r2SCAN meta-GGA run on Zn3In2O6 in R3m, (0001) biaxial strain, ε = +3% finished: strain energy per atom = 19.35 meV atom⁻¹, mean in-plane stress σ∥ (positive = tensile) = 7.627 GPa